We ran BLYP on an ultrathin sheet of ordered Sn₀.₅Ge₀.₅O and found that its ionization energy is 5.25 eV.